LAK predicts that tetragonal PdO [P42/mmc, No. 131] (+2% uniaxial strain along [001]) has a strain energy of 2.862 meV per atom and a uniaxial stress (tension positive) of 3.557 GPa.

DFT-PBEsol gives AcInSe2 [P21/m] a directionally averaged hole effective mass (harmonic mean) of 1.570 m₀, an arithmetic mean of the Voigt and Reuss shear moduli of 30.01 GPa, a Young's modulus (Voigt–Reuss–Hill average) of 76.17 GPa, a Poisson's ratio (Hill) of 0.269 and a longitudinal wave velocity of the polycrystalline aggregate of 3.562 km/s.

r2SCAN+D3(BJ)-ATM gives SnHfSiGeO7 [P1] a formation energy per atom of -2.56 eV per atom.

DFT-r2SCAN predicts that Cd2Mg2Se3Te [Pm, No. 6] has an average volume per atom of 29.1 Å3/atom.

DFT-PBEsol predicts that CuBa2SeO6 [Fm-3m, No. 225] has a magnetization M of 0.10 μ_B/atom.

rev-vdW-DF2 predicts that Rb2K2AuICl2 [P2/m] has an average volume per atom of 38.7 Å3/atom.

DFT-r2SCAN gives the ruthenium nitride Ru2N [R-3m, No. 166] (at 8 GPa) an average volume per atom of 10.7 Å3/atom.

rVV10 predicts that BiCa3BrCl2 [P4/mmm, No. 123] has a formation energy per atom of -1.89 eV per atom.